DFT results

Crystal	Space group	System	Functional	Remark	Result	experiment
α-germanium	-	substitutional Li dopant ($\mathrm{Li_{Ge}}$), Li doping level: 3.12%	DFT-r2SCAN	-	unit-cell edge length a 5.683 angstrom; average nearest-neighbor distance at the 4-coordinate dopant site 2.462 angstrom; ΔV/V (per-atom volumes) 0.428 %	-
MoCr$_7$	R-3m	Fe substituting for Cr ($\mathrm{Fe_{Cr}}$) (site 3 of 3), 1/28 substitution	DFT-r2SCAN	doubtful: the cells may be in different spin or electronic states, so their differences needn't come from the stated change	unit-cell edge length a 8.422 angstrom; c-axis lattice parameter 10.33 angstrom; average nearest-neighbor distance at the 14-coordinate dopant site 2.742 angstrom; ΔV/V (per-atom volumes) 11.02 %	-
CaCu2O3	Pmmn	K substituting for Ca, 1 in 8	DFT-r2SCAN	-	unit-cell edge length a 3.969 angstrom; b lattice parameter 10.65 angstrom; c-axis lattice parameter 3.502 angstrom; average nearest-neighbor distance at the 6-coordinate dopant site 2.680 angstrom; ΔV/V (per-atom volumes) 1.481 %	-
Y2Cu2Ga	Immm	-	DFT-r2SCAN	-	unit-cell edge length a 4.183 angstrom; b lattice parameter 5.452 angstrom; c-axis lattice parameter 8.574 angstrom; crystal density 6.362 g/cm3; mean distance to the closest neighbouring atom 2.706 angstrom; minimum interatomic distance 2.526 angstrom	-
orthorhombic copper germanate	-	Mg substituting for Cu ($\mathrm{Mg_{Cu}}$), Mg doping level: 12.5%	r2SCAN+D3(BJ)	not the ground state	unit-cell edge length a 8.264 angstrom; b lattice parameter 2.941 angstrom; c-axis lattice parameter 4.804 angstrom; average nearest-neighbor distance at the 4-coordinate dopant site 1.968 angstrom; ΔV/V (per-atom volumes) -0.580 %	-
MgPt$_7$Ge$_2$Bi$_2$	Fmmm	Ga substituting for Ge ($\mathrm{Ga_{Ge}}$), 1/4 substitution	DFT-r2SCAN	-	unit-cell edge length a 5.584 angstrom; b lattice parameter 5.584 angstrom; c-axis lattice parameter 30.31 angstrom; average nearest-neighbor distance at the 5-coordinate dopant site 2.514 angstrom; ΔV/V (per-atom volumes) 0.027 %	-
Ti$_2$CrIr	P4/mmm	Ag substituting for Ir ($\mathrm{Ag_{Ir}}$), 1/8 substitution	DFT-r2SCAN	doubtful: the cells may be in different spin or electronic states, so their differences needn't come from the stated change	unit-cell edge length a 4.368 angstrom; c-axis lattice parameter 3.062 angstrom; average nearest-neighbor distance at the 8-coordinate dopant site 2.711 angstrom; ΔV/V (per-atom volumes) 2.743 %	-
D019 Fe$_3$Sn	-	-	DFT-r2SCAN	-	unit-cell edge length a 5.483 angstrom; c-axis lattice parameter 4.346 angstrom	a = 5.458, c = 4.361 Å (Ni3Sn type (D0_19), X-ray diffraction)
PtTeS4	P-1	-	rVV10	-	unit-cell edge length a 3.720 angstrom; c-axis lattice parameter 6.734 angstrom; crystal density 5.572 g/cm3; mean distance to the closest neighbouring atom 2.503 angstrom; average nearest-neighbor distance around S (CN = 2) 2.525 angstrom	-
zinc-blende SiGe	-	Rh substituting for Si ($\mathrm{Rh_{Si}}$), 1/16 substitution	DFT-r2SCAN	-	unit-cell edge length a 5.543 angstrom; average nearest-neighbor distance at the 4-coordinate dopant site 2.389 angstrom; ΔV/V (per-atom volumes) -0.032 %	-
4H-BaRuO3	P63/mmc	Fe substituting for Ru, 1 in 8	DFT-r2SCAN	doubtful: the cells may be in different spin or electronic states, so their differences needn't come from the stated change	unit-cell edge length a 5.749 angstrom; c-axis lattice parameter 9.554 angstrom; ΔV/V (per-atom volumes) 1.460 %	-
Sc$_3$Zn$_4$Si$_2$	P-62m	-	DFT-r2SCAN	-	unit-cell edge length a 6.461 angstrom; c-axis lattice parameter 4.087 angstrom; crystal density 5.087 g/cm3; mean distance to the closest neighbouring atom 2.605 angstrom; average nearest-neighbor distance around Si (CN = 9) 2.700 angstrom	-